tetragonal Cu₂AgRu in I4̄m2, tetragonal
functional: DFT (PBEsol)
Drude plasma energy (in the basal plane): 2.850 eV
Drude plasma energy (along c): 2.892 eV
resistivity times mean free path, ρλ (mean over directions): 13.58 10⁻¹⁶ Ω m²
resistivity times mean free path, ρλ (in the basal plane): 13.74 10⁻¹⁶ Ω m²
resistivity times mean free path, ρλ (along c): 13.25 10⁻¹⁶ Ω m²
Poisson's ratio (Hill average): 0.401

rhombohedral InBNSb in R3m, rhombohedral
functional: DFT (PBEsol)
remark: doubtful
Drude plasma energy (in the basal plane): 2.535 eV
Drude plasma energy (along c): 1.770 eV
resistivity times mean free path, ρλ (along c): 87.51 10⁻¹⁶ Ω m²